According to transition-state theory on ωB97M-V//r2SCAN+rVV10, tris(dimethylamino)silane adsorbed on a full inhibitor layer of (dimethylamino)trimethylsilane (bound by SiMe3(NMe2) + H* → SiC3H9* + C2H7N; 2.8 per nm²) on amorphous SiO<sub>2</sub> with 4.1×10¹⁴ OH/cm² (slab cell with a surface area of 1.45 nm²) (remark: not checked against measurements; one patch of a glass that a learned potential made; the slab has a lower form; with estimated vibrations) has a log10 of the rate coefficient for molecular desorption in s⁻¹ at 150 °C of 11.0 and a log10 of the rate coefficient for molecular desorption in s⁻¹ at 250 °C of 12.4.
At the rev-vdW-DF2 level, EtOH adsorbed on Ir(111), with a quarter layer of O in fcc hollows (2×2) (intact molecule, surface coverage 0.98 nm^-2) shows a length of the shortest adsorbate-to-surface O-Ir bond of 2.24 Å.
According to r2SCAN+rVV10, Sn-alloyed polar Pca2₁ Hf<sub>0.5</sub>Zr<sub>0.5</sub>O<sub>2</sub> with Sn on 6.25% of cation sites ((001) film, biaxial strain ε = +2%, one quasi-random cation arrangement in a Hf<sub>15</sub>Zr<sub>15</sub>Sn<sub>2</sub>O<sub>64</sub> cell) has an effective coordination number of O of 3.3 and an average bond length of O of 2.144 Å.
At the LDA level, a 5-layer stack of WSe2 in AbA BcB AbA CaC AcA stacking (sites lettered from the bottom, anions in capitals) (remark: not checked against measurements) shows an avg. ESP at layer 2 atoms minus avg. ESP at layer 1 atoms (bottom-up numbering) of -49.4 mV, an avg. ESP at layer 3 atoms minus avg. ESP at layer 2 atoms (bottom-up numbering) of 62.6 mV, an avg. ESP at layer 4 atoms minus avg. ESP at layer 3 atoms (bottom-up numbering) of 64.6 mV and an avg. ESP at layer 5 atoms minus avg. ESP at layer 4 atoms (bottom-up numbering) of -12.2 mV.
At the r2SCAN+rVV10 level, the etch step (*Si)2Si(OH)2 + H2O(g) + H2O(g) → (*Si)Si(OH)3 + *SiH + H2O(g) (H2O breaking the Si-Si back bond, with a second H2O as the proton's relay; once the site has reacted with 1 H2O) on Si(111) with one H bonded to every outermost Si atom (A = 1.15 nm² per surface cell) (remark: not checked against measurements) shows a coadsorption energy of the two molecules before reaction (negative = bound) of -0.98 eV.
According to r2SCAN, the complex formed by a Ti vacancy and the H interstitial in anatase titania (charge -3, C1 symmetry, atom: the defect's H, with 1 O as neighbours) has a H···A distance (A = nearest acceptor faced by O–H, here O) of 1.73 Å, a donor–acceptor distance d(O···O) for the closest acceptor faced by O–H of 2.69 Å and an O-H···O angle to the nearest acceptor that the O-H bond points toward of 163 degrees.
At the PBEsol level, the band of the Zn-F stretch of F bonded to two Zn (mixed with the antisymmetric Zn-F stretch of F bonded to two Zn; antisymmetric Zn-F stretch of F bonded to three Zn; one mode per cell) on fluorinated wurtzite ZnO(10-10), with 11.9 F per nm² (A<sub>cell</sub> = 1.3 nm²) (remark: not checked against measurements; rough, from few k-points) shows an absolute IR intensity A per cell (E ∥ surface, both directions summed) of 0.0 km/mol.
According to RPBE//rev-vdW-DF2, surface decomposition of SiClN(CH<sub>3</sub>)<sub>2</sub>* to SiN(CH<sub>3</sub>)<sub>2</sub>* + Cl* on the Si termination of tetragonal-phase WSi<sub>2</sub>(112) (remark: not checked against measurements) has a reaction energy for separately adsorbed reactants and products of -0.26 eV.
At the harmonic transition-state theory on rev-vdW-DF2 level, the surface reaction Pt(CH<sub>2</sub>CHCH<sub>2</sub>)<sub>2</sub>* → Pt(CH<sub>2</sub>CHCH<sub>2</sub>)(CH<sub>2</sub>CHCH)* + H* on the Si-terminated PtSi(011) surface (axes b < a < c) (remark: this method missed its lab check on barriers; the barrier may be too low, as DFT didn't follow the whole path) shows a log10(k<sub>f</sub>/s⁻¹) at 200 °C of 3.6, a log10(k<sub>f</sub>/s⁻¹) at 300 °C of 5.2, a log10(k<sub>f</sub>/s⁻¹) at 400 °C of 6.3, a base-10 logarithm of the per-site reverse rate constant in s⁻¹ at 300 °C and unit coverages of 2.6 and a base-10 logarithm of the reactive sticking coefficient at 300 °C of 0.0.
According to r2SCAN, an O atom (bonded to 1 In, 1 Ga and 1 Zn; 2.58 Å from the defect) at an O vacancy holding two H (charge 0; as two H on metals; the missing O was bonded to 1 Ga and 3 Zn; nearest metals Ga at 1.8 Å, Zn at 2.0 Å, Zn at 2.2 Å, Zn at 2.2 Å and Ga at 3.0 Å) in In-Ga-Zn oxide (amorphous, 1:3:2 metal atomic ratio) (remark: not checked against measurements; a learned potential made the glass; with the core hole its sign may differ) has an initial-state ΔBE(O 1s) vs. the O mean in the defect-free film of -0.06 eV and a change in the atom's initial-state O 1s binding energy on introducing the defect of 0.58 eV.
At the scalar-relativistic r2SCAN level, an isolated neutral Ni–Ge atom pair (unrestricted formalism, lowest electronic state obtained) shows a mean-square total spin ⟨S²⟩ at a distance of 2 Å of 0.31.
According to r2SCAN, a vacancy of C next to interstitial H in 4H-SiC in P63mc (4H polytype, charge -1, C1 symmetry, local vibrational mode: the 2nd highest of 2, a bend or wag of H across its bonds to Si and Si) has a kinetic energy distribution (KED) fraction for the H atom in the defect of 0.85 and an angle between the c axis and the displacement of the defect H atom of 48 degrees.